DFT results

According to GAM, Cd2HgTe3(100) surface [Pmn2_1, #31] (4.6-Å-thick slab) has an electron affinity of 3.5 eV.
According to HSE06, a slab cut parallel to the (001) plane of NbGaF6 (approximately 13 Å thick, indexed in the ordered unit cell, with Cl on the outermost F sites) has an electron affinity of 4.0 eV.
According to r2SCAN, RbK5As2(11-20) surface [P3m1, #156] (14.4-Å-thick slab) has an electron affinity of 2.0 eV.
At the TASK level, a slab cut parallel to the (0001) plane of Ba2NiF6 (slab thickness of about 9 Å, surface indexed in the ordered cell) shows an electron affinity of 0.8 eV.
According to rMS-RPBEl, In2TeS(110) surface [Pmn2_1, #31] (15.6-Å-thick slab) has an electron affinity of 4.0 eV.
At the r2SCAN+rVV10 level, a 2D slab of MgV2O2F8 [C2/m, #12] (number of layers: 1) shows an electron affinity of 6.4 eV.
At the r2SCAN level, a slab cut parallel to the (11-20) plane of CdInPSe (slab thickness of about 8 Å, surface indexed in the ordered cell) shows an electron affinity of 4.0 eV.
At the HISS level, NiGeO3(0001) surface [R-3, #148] (18.2-Å-thick slab) shows an electron affinity of 1.6 eV.